Simulation summary

[AM05] Li4Ge2Se5S (P1) (remark: doubtful: it includes the strain energy of another functional's geometry): energy of mixing from Li2GeS3 and Li2GeSe3 in the Cc structure = 10.16 meV/atom
[PBEsol] Li2GeSeS2 (Cc) (remark: doubtful: it includes the strain energy of another functional's geometry): energy of mixing from Li2GeS3 and Li2GeSe3 in the Cc structure = 10.34 meV/atom